Calculations on C$_6$H$_2$B$_2$Cl$_2$O$_4$ (space group P-1, triclinic) (at 2 GPa) with r2SCAN+D3(BJ) (remark: doubtful) yield a harmonic mean of the directional hole effective masses of 1.464 m0.

Calculations on Cu$_2$Ni$_3$Sn$_2$ (space group C2/m, monoclinic) (at 9 GPa) with PBEsol yield a V/N of 14 Å3/atom.

Calculations on InB$_2$N$_3$ (space group P6$_3$/m, hexagonal) with r2SCAN+rVV10 yield a conduction-band effective mass of 0.31 m0.

Calculations on ordered Ga$_{0.875}$Al$_{0.125}$As$_{0.25}$Sb$_{0.75}$ (space group Pm, monoclinic) (+0.8% biaxial strain in the (001) plane) with r2SCAN yield an elastic strain energy of 0.927 meV per atom and an average in-plane normal stress (+ tensile, − compressive) of 0.733 GPa.